Formula  System  Method  Remark  Result
clean Si(111)-2×2 with adatoms  band of the antisymmetric Si-H stretch of SiH2 bonded to C and Si (one mode per cell) at the reacting site after the step SiH3CH3(g) → SiH2CH3* + H* (at an adatom and the nearest rest atom (bare Si and bare Si)), simulation cell of 1.5 nm²  PBEsol  not checked against measurements; the product may have lower forms; rough, from few k-points  infrared intensity (per cell, summed over both in-plane directions) 130 km/mol
α-cristobalite SiO2(101) slab bearing 4.9 NH2 per square nanometer of surface  band of the C-C stretch of CH3 bonded to C (mixed with the N-C stretch of CH3 bonded to N; 2 modes per cell) at the reacting site after the step N-H* + Hf(NEtMe)4 → N-Hf(NEtMe)3* + HNEtMe, simulation cell of 1.6 nm²  r2SCAN+rVV10  not checked against measurements; one of several forms of this termination; the product may have lower forms  infrared intensity (per cell, field normal to the surface) 25 km/mol